Computed values

compound; space group; case; functional; remark; result
the aqueous cleavage of the Si-Ge bond of SiF3-Ge(SiH3)3 (a cluster model of SiGe) by F⁻; -; 3 further explicit waters, etchant at 1 mol/L, associative path; ωB97M-V/SMD//B3LYP-D4; this method missed its lab check; "ΔG(TS5) vs. separated reactants (H transfer, 25 °C) -14.3 kJ mol⁻¹; ΔGPC relative to isolated reactants (T = 25 °C) -108.1 kJ mol⁻¹"
amorphous gallium zinc oxide with an atomic Ga:Zn ratio of 1:2; -; "Zn atom (bonded to 3 O; to 4 O without the defect; 2.29 Å from the defect) at an O vacancy holding one H (charge -1; as H on metal; the missing O was bonded to 4 Zn; nearest metals Zn at 1.7 Å, Zn at 2.0 Å, Zn at 2.3 Å, Zn at 2.7 Å and Zn at 3.3 Å)"; HSE06 on r²SCAN geometries; "such values missed their lab check; a learned potential made the glass; it may ionize in a larger cell; metals trap two of the electrons, and in HSE06 such forms are almost never as stable as charge +1; includes a lasting rearrangement of the glass"; QCC C_Q for Zn-67 46.8 MHz
monoclinic hafnium(IV) oxide; P2_1/c, No. 14; vacancy–W defect pair (v_O–W_Hf), charge +1, spin 1/2, on the O site with 4 Hf at a mean 2.20 Å, about C1 symmetry, nucleus: Hf with 7 O at 2.03 to 2.25 Å, 3.34 Å from the atom with the most spin; HSE06 hybrid DFT; "hardly checked against measurements for such a metal; the isotropic part lacks core polarization"; "isotropic hyperfine coupling constant of ¹⁷⁷Hf 11.5 MHz; dipolar ¹⁷⁷Hf hyperfine coupling constant T (A∥ = a_iso + 2T) 0.51 MHz"
the gas-phase protolysis SiCl(CH3)2(NH2) + NH3 → SiCl(CH3)(NH2)2 + CH4; -; -; r²SCAN-D4//ωB97X-D3(BJ); the same calculation in ωB97M-V missed its lab check on activation energies; singlet TS enthalpy relative to isolated reactants (T = 298 K) 156.6 kJ mol⁻¹
AlN(0001) slab with a mixed top termination of 75% Al–OH and 25% Al–H2O; -; N atom (bonded to 2 C and Hf) of intact adsorbed Hf(NMe2)4, adsorption density 1.00 nm⁻²; PBEsol ΔSCF on r²SCAN+rVV10 geometries; "not checked against measurements; the slab has an unscreened polarization field; the surface is metastable, as it has a lower form; at best metastable, as a reacted form is lower"; N 1s binding energy minus that of N bonded to 2 C and one Hf in Hf(NMe2)4 gas -0.88 eV
NiF2(110); -; reaction Ni* + 2 F* + NH3(g) → Ni vacancy + NiF2(NH3)(g) at a top Ni atom (originally bonded to 5 F), 1.20 nm² cell; ωB97M-V//r²SCAN+rVV10; not checked against measurements; ΔE_rxn per atom removed (overall reaction) 4.35 eV
HfZrO4; Pc; W on Hf's site next to interstitial H, net spin 2 μB at charge +1 and 1 μB at charge 0, in a metastable form at charge +1; DD-r²SCAN; "a lower electronic state was found; such values missed their lab check"; vertical defect-to-conduction-band transition energy, initial charge 0 5.49 eV
tetragonal titanium trialuminide; I4/mmm, No. 139; S at a vacancy trap on the Ti sublattice, S with 3 Ti and 9 Al neighbors, one Al leaving its site to form the antisite Al_Ti; RPBE on rescaled r²SCAN geometries; not checked against measurements; "vacancy trapping energy of interstitial sulfur neglecting zero-point energy (positive when trapping is favorable) 2.36 eV; energy released when the vacancy captures an interstitial S atom (positive if exothermic, with r²SCAN zero-point correction) 2.39 eV"
amorphous In-Ga-Zn oxide (In:Ga:Zn = 1:3:2); -; "O atom (bonded to 2 Ga and 1 Zn; 2.96 Å from the defect) at interstitial H (charge -1; as H on metal; nearest metals Zn at 1.8 Å, In at 2.0 Å, Zn at 2.0 Å, Ga at 3.1 Å and Zn at 3.6 Å)"; HSE06 on r²SCAN geometries; "such values missed their lab check; a learned potential made the glass; usually not the lowest form at this charge; includes a lasting rearrangement of the glass"; ¹⁷O quadrupolar coupling constant C_Q 5.21 MHz
reaction Ni(CH2CHCH2)(Cp)* → Ni(CH2CHCH2)* + (Cp)* on Si-terminated NiSi2(111) precovered with 5.2 H per nm²; -; 1.15 nm² surface supercell; optB88-vdW//rev-vdW-DF2; "the same calculation in rev-vdW-DF2 missed its lab check on clean surfaces' barriers; DFT didn't follow the whole path"; "transition-state energy relative to the adsorbed reactant 0.50 eV; Ea,app (from the gas-phase reactant) -1.16 eV"
amorphous Si2N2O with 1.7 × 10¹⁴ NH2/cm², 3.4 × 10¹⁴ OH/cm² and 3.4 × 10¹⁴ NH/cm²; -; etch step (*NH)2(*O)Si(OH) + HCl(g) → (*NH)2(*O)SiCl + H2O(g) (HCl replacing OH), at the Si atom initially bonded to two O (1.62, 1.66 Å) and two N (1.70, 1.73 Å), 1.62 Å bond cleaved, 1.18 nm² surface cell; r²SCAN+rVV10; "a proton is already shared or passed in the adsorbed state; one patch of a glass that a learned potential made; one site of one small amorphous model; the surface is metastable, as it has a lower form"; "barrier ZPE correction (referenced to the adsorbed initial state) 0.01 eV; zero-point vibrational energy (ZPVE) correction to the pre-reaction adsorption energy 0.12 eV"
the reactant complex of the gas-phase ligand exchange Rh(EtCp)(CO)2 + Al(CH3)3 → Rh(CH3)(CO)2 + Al(EtCp)(CH3)2; -; singlet; ωB97M-V//ωB97X-D3(BJ); not checked against measurements; relative enthalpy at 298 K (vs. separated reactants) -59.3 kJ mol⁻¹